DFT results

Gd,Ta-codoped polar orthorhombic HfO2 (Pca2₁) with 3.12% Gd and 3.12% Ta on the cation sites, zero stress, one Hf30GdTaO64 special quasirandom structure (SQS); HSE06 on r²SCAN+rVV10 geometries (remark: not checked against measurements; 4f levels left out); calculated band gap Eg (counting any defect levels) 5.4 eV
polar orthorhombic ZrO2 (space group 29) with a cation-site Ti fraction of 6.25%, (111) thin film, +3% epitaxial strain, one Zr30Ti2O64 SQS supercell, lowest unconstrained path found for ferroelectric switching of 32 f.u.; HSE06 on r²SCAN+rVV10 geometries (remark: the polar phase is strongly distorted); calculated band gap Eg (at the transition state) 5.0 eV
antipolar orthorhombic (Pbca) ZrO2 doped with 6.25 cat.% C, zero stress, one Zr30C2O64 special quasirandom structure (SQS); DFT-LDA (remark: not checked against measurements); calculated band gap Eg (counting any defect levels) 3.5 eV
(Y, Nb)-codoped t-HfO2 (P42/nmc) with dopants on 6.25% and 6.25% of cation sites, respectively, zero stress, one Hf28Y2Nb2O64 special quasirandom structure (SQS); HSE (remark: not checked against measurements; the tetragonal cell is distorted, and is tetragonal only on average); calculated band gap Eg (counting any defect levels) 5.0 eV
Sr-substituted m-phase HfO2 (P21/c) with a Sr cation fraction of 6.25% and a compensating O-vacancy fraction of 3.12%, Hf30Sr2O62 SQS supercell, one configuration, matched to the polar phase's (001) plane at 0% biaxial strain, own lowest-energy orientation; HSE06 on r²SCAN+rVV10 geometries (remark: not checked against measurements); calculated band gap Eg (counting any defect levels) 5.0 eV
cubic zinc-blende AlN with 33.3% of the cations substituted by Ca and 16.7% by Ta, zero stress, one Al24Ca16Ta8N48 special quasirandom structure (SQS); r²SCAN (remark: the same calculation in HSE06 missed its lab check); calculated band gap Eg (counting any defect levels) 1.4 eV
rutile TiO2 with 2 Ga for Ti and 1 W for Ti in 8 formula units, lowest arrangement found, stress-free, space group C2; DD-PBE0 on r²SCAN+rVV10 geometries (remark: not checked against measurements); calculated band gap Eg 3.3 eV
In-doped polar orthorhombic HfO2 (Pca2₁) with In on 6.25% of cation sites and charge-compensating vacancies on 1.56% of O sites, (001) layer biaxially strained by +2%, one Hf30In2O63 quasirandom cell, no configurational averaging; HSE06 on r²SCAN+rVV10 geometries (remark: not checked against measurements); calculated band gap Eg (counting any defect levels) 5.0 eV